Calculated properties

r²SCAN+rVV10 run on Y6PTe3S2 [C2/m] finished: mean interband ε2 from 800 to 2500 nm = 22
DFT-r2SCAN run on LaPtAuAl5 [Imm2] finished: mean interband ε2 from 800 to 2500 nm = 25
r²SCAN+rVV10 run on Ba₂PtSb₃ [Fmmm] finished: mean interband ε2 from 800 to 2500 nm = 12
DFT-r2SCAN run on CaY₂GeC [P4/mmm] finished: mean interband ε2 from 800 to 2500 nm = 13
DFT-r2SCAN run on Y₂NbRh₅Ga₂ [P4/mbm] finished: mean interband ε2 from 800 to 2500 nm = 35
r²SCAN+rVV10 run on Ba₂CuAu₃Bi₄ [P4̄m2] finished: mean interband ε2 from 800 to 2500 nm = 19
DFT-r2SCAN run on ordered Zr₀.₅Ti₁.₅Rh [P4mm] finished: mean interband ε2 from 800 to 2500 nm = 47
DFT-r2SCAN run on Y5MgZn4 [P4/mmm] finished: mean interband ε2 from 800 to 2500 nm = 23
DFT-r2SCAN run on W₂AlSi [P4mm] finished: mean interband ε2 from 800 to 2500 nm = 13
DFT-r2SCAN run on SrY2Sn9 [P4/mmm] finished: mean interband ε2 from 800 to 2500 nm = 60
DFT-r2SCAN run on Ba₄SrSb₃O₁₂ [Im3̄m] finished: mean interband ε2 from 800 to 2500 nm = 0.06
r²SCAN+rVV10 run on Rb₃Sn₄Br₁₂ [Im3̄] finished: mean interband ε2 from 800 to 2500 nm = 0.10
DFT-r2SCAN run on ZrVSn [I4/mmm] finished: mean interband ε2 from 800 to 2500 nm = 26
DFT-r2SCAN run on Ta₄GaC₃ [P6₃/mmc] finished: mean interband ε2 from 800 to 2500 nm = 21
r²SCAN+rVV10 run on La₂NiBi₄ [P4̄m2] finished: mean interband ε2 from 800 to 2500 nm = 29
DFT-r2SCAN run on Ti₂CrNi [P4/mmm] finished: mean interband ε2 from 800 to 2500 nm = 34
DFT-r2SCAN run on TcAuAl₂ [P4/mmm] finished: mean interband ε2 from 800 to 2500 nm = 12
DFT-r2SCAN run on PaCu2Sn [P63/mmc] finished: mean interband ε2 from 800 to 2500 nm = 35
DFT-r2SCAN run on CoNi2Ga4 [I4/mmm] finished: mean interband ε2 from 800 to 2500 nm = 15
DFT-r2SCAN run on IrPt₄ [R3̄m] finished: mean interband ε2 from 800 to 2500 nm = 74
r²SCAN+rVV10 run on Sr₂SnN [Cmcm] finished: mean interband ε2 from 800 to 2500 nm = 7.5
DFT-r2SCAN run on LaScSi [I4/mmm] finished: mean interband ε2 from 800 to 2500 nm = 20
DFT-r2SCAN run on VMnCo₂ [P4/mmm] finished: mean interband ε2 from 800 to 2500 nm = 36
DFT-r2SCAN run on LaPt2P2 [P4/nmm] finished: mean interband ε2 from 800 to 2500 nm = 26
DFT-r2SCAN run on Y₂CuAl [P4/mmm] finished: mean interband ε2 from 800 to 2500 nm = 22
DFT-r2SCAN run on Ca2Ni3P4 [P-4m2] finished: mean interband ε2 from 800 to 2500 nm = 22
DFT-r2SCAN run on Ca3Hf2ZrP6 [C2/m] finished: mean interband ε2 from 800 to 2500 nm = 8.3
DFT-r2SCAN run on HfNbPt4 [C2/m] finished: mean interband ε2 from 800 to 2500 nm = 15
DFT-r2SCAN run on Ti₂ZnGa₃ [Cmmm] finished: mean interband ε2 from 800 to 2500 nm = 25
DFT-r2SCAN run on Ti₃Mn [P4/mmm] finished: mean interband ε2 from 800 to 2500 nm = 44
DFT-r2SCAN run on La₂Pd₃CuSb₄ [P4̄m2] finished: mean interband ε2 from 800 to 2500 nm = 28
DFT-r2SCAN run on SrPd₂P₄ [Fddd] finished: mean interband ε2 from 800 to 2500 nm = 17